Simulation summary

* Lu₂V₂O₇ (space group C2/m, monoclinic): DFT-r2SCAN K0 145 GPa
* Cd3Zn2TeSe4 (space group Imm2): DFT-r2SCAN K0 52 GPa
* NiAl35As36 (space group P-3m1): DFT-r2SCAN K0 94 GPa
* Cu₉Si₂O₈(NO₃) (space group P1, triclinic): DFT-r2SCAN K0 75 GPa
* TiTa3B4 (space group Pmm2): DFT-r2SCAN K0 280 GPa
* Sc₆GeSe₅ (space group C2/m, monoclinic): DFT-r2SCAN K0 84 GPa
* La₃WSi₆O₁₈ (space group P3, trigonal): DFT-r2SCAN K0 75 GPa
* Tl₃TaSe₂S₂ (space group Fmm2, orthorhombic): DFT-r2SCAN K0 23 GPa
* Na₂₄Er₇SbBr₄₈ (space group P-1, triclinic): r2SCAN+rVV10 K0 22 GPa
* MnGa2 (space group P4/mmm): DFT-r2SCAN K0 78 GPa
* FeCd₃In₈Sn₄As₁₆ (space group I-4m2, tetragonal): r2SCAN+rVV10 K0 60 GPa
* Nb₂OF₅ (space group I4/mmm, tetragonal): DFT-r2SCAN K0 116 GPa